{"formula": "Cs2TlFeF6", "sg": "Fm-3m", "xc": "a test of r2SCAN+U's magnetic order (no splitting calculated)", "average altermagnetic spin splitting (HSE06) [eV]": 0.000}
{"formula": "Ta2PbS2", "sg": "P-3m1, no. 164", "xc": "r2SCAN+rVV10", "volume per atom [Å³ per atom]": 20.8}